Simulation summary

compound, symmetry, case, method, remark, electron affinity χ [eV], observed
TlSbTeO6, P312, "(11-20) surface, 10.6 Å film", r²SCAN, -, 4.83, -
(11-20)-oriented LaAuZnAs2 surface, #156, slab thickness = 6.5 Å, GGA-PBEsol, -, 3.53, -
(11-20)-oriented A-Gd2O3 surface, -, slab thickness = 7.4 Å, EV93, -, 1.52, Gd2O3 (Ia-3): electron affinity = 2.5 eV
ScSbSe2Te, -, "neutral selenium-site vacancy (VSe) (next to 2 Sb and 1 Sc) in a sheet, 30 atoms per supercell", r2SCAN+rVV10, doubtful, 4.22, -